| formula | system | functional | remark | result |
|---|---|---|---|---|
| Ru diffusion along the Σ11 (113)[1-10] symmetric tilt grain boundary in fcc Cu | - | RPBE | the same calculation in r2SCAN missed its lab check | relative energy of substitutional Ru, referenced to the most stable Ru state there 0.00 eV; substitutional ruthenium–copper vacancy pair energy relative to the most stable ruthenium state there 0.81 eV |
| Ru diffusing along the Σ11 (113)[11̄0] STGB of fcc Ir | - | RPBE | the same calculation in r2SCAN missed its lab check | relative energy of substitutional Ru, referenced to the most stable Ru state there 0.00 eV; substitutional ruthenium–iridium vacancy pair energy relative to the most stable ruthenium state there 1.35 eV |
| migration of ruthenium in the plane of the coincidence interface between Ir(111) and the Ti-terminated (111) face of TiN | near-coincidence 16:13 cell, rotated through 13.9°, TiN layer under 0.8% and 0.8% in-plane strain | PBEsol | the same calculation in r2SCAN missed its lab check; an idealized interface | relative energy of substitutional Ru, referenced to the most stable Ru state there 0.00 eV |
| Ru diffusion along the coincidence interface of Rh(111) with Ta-terminated WC-type TaN(0001) | matched at 16:13 surface cells, rotated by 13.9°, TaN strained by 1.5% and 1.5% | RPBE | the same calculation in r2SCAN missed its lab check; an idealized interface | relative energy of substitutional Ru, referenced to the most stable Ru state there 0.00 eV; substitutional ruthenium–rhodium vacancy pair energy relative to the most stable ruthenium state there 1.28 eV |